[r²SCAN] Sr2ZnTeO6 (C2/m), Sb substituting for Zn, 1 in 4 (remark: doubtful): substitution energy = 3.5 eV
[HSE06] Zr2PdAl (P4/mmm), (110) surface, 10.6 Å film (remark: doubtful: it includes the strain energy of another functional's geometry): surface formation energy = 1.6 J/m^2
[PET-MAD-S 1.6+D3(BJ) (machine-learned potential)] Se2Cl (C2/m), Te substituting for Se (3-fold site), 1 in 24: substitution energy = -0.3 eV
[HSE06] AlBP₂(100) surface (Pmn2₁), 5.2 Å film: mean NN distance = 2.034 angstrom, distance between the top and bottom atomic planes of the slab = 4.120 angstrom, minimum interatomic distance = 1.898 angstrom